First-principles data

| formula | space group | system | theory | remark | result |
|---|---|---|---|---|---|
| InSiTe3 | #12 | - | AK13 | - | me* 0.70 m_0 |
| Fe | Fm-3m | - | PBEsol+SOC | - | electronic density of states near the Fermi level (within about 0.2 eV) 1.640 states/eV per atom; largest magnitude of the atomic orbital moment μL 0.010 μ_B |
| PtNiMo2 | #25 | at p = 6 GPa | r2SCAN+SOC | - | calculated bandgap energy 0.00 eV |
| Li2SiSe2S | Cmc21 | - | r2SCAN+rVV10 | - | calculated bandgap energy 2.74 eV |
| TiSnF6 | #225 | - | optB86b-vdW | - | average volume per atom 19.4 Å³ per atom |
| Bi2S2Se | #166 | - | DD-r2SCANH | - | calculated bandgap energy 1.37 eV |
| Ag2Nb | #191 | - | r²SCAN | - | ΔHf 0.25 eV atom⁻¹ |
| Cs4Au2PSb | Amm2 | - | PET-OMat-S+D3(BJ) (machine-learned potential) | - | average volume per atom 37.6 Å³ per atom |
| Fe9PdPt2 | #123 | uniaxial [001] strain of -0.5% | PET-OMat-S (machine-learned potential) | - | E(ε) − E(0) 0.003 meV atom⁻¹; axial stress under uniaxial loading (tensile positive) -0.047 GPa |
| Pb2MoTi3 | #65 | - | HSE06 | - | calculated bandgap energy 0.00 eV |
| TaRbI6 | #12 | - | LDA | doubtful: it includes the strain energy of another functional's geometry | ΔHf -1.14 eV atom⁻¹ |
| C2H6Cl5SeTa | #36 | - | HSE06+D3 | - | calculated Eg^dir 3.322 eV; hole effective mass mh* harmonically averaged over directions 5.561 m_0 |
| Ru2Cu3 | R-3m | - | r²SCAN | - | elastic modulus C33 334.7 GPa; elastic modulus C44 69.69 GPa; VRH Poisson's ratio 0.314; longitudinal acoustic velocity (polycrystalline average) 5.596 km/s; speed of sound (shear waves, polycrystal) 2.917 km/s; Debye temperature from elastic wave velocities 417.6 K |
| Pb3Sn3STe5 | #8 | - | r²SCAN | - | calculated bandgap energy 0.48 eV |
| CuPt4Mn3 | #123 | - | HSE03 | not the ground state; doubtful: it relaxed to a cell whose proportions differ from the given one's by over 8% | magnetization M 1.77 μB per atom |
| Ti2Pd3 | Cmcm | - | optB88-vdW | doubtful: it includes the strain energy of another functional's geometry | ΔHf -0.61 eV atom⁻¹ |
| MnAl12 | Im-3 | +0.75% uniaxial strain along [111] | GGA-PBEsol | - | calculated bandgap energy 0.00 eV |
| carbon ditelluride | #60 | at p = 2 GPa | HISS | - | calculated bandgap energy 0.48 eV |
| CdCa2Te3 | #71 | - | LDA | - | calculated bandgap energy 1.01 eV |
| monoclinic benzene (C6H6) | - | (001)-plane biaxial strain: +3% | r2SCAN+D3(BJ) | - | me* 1.41 m_0 |
| LaSiBi2 | #123 | - | PET-OMat-S (machine-learned potential) | - | lowest zone-center optical phonon frequency (negative if imaginary) 65.73 1/cm |
| Y2AuCd | Fm-3m | - | SCAN+rVV10 | - | average volume per atom 23.7 Å³ per atom |
| SnGa2La5 | #140 | - | GGA-PBEsol | - | average volume per atom 29.3 Å³ per atom |
| Hf2Li4Se5S | #6 | - | PET-OMat-S (machine-learned potential) | - | ΔHf -1.35 eV atom⁻¹ |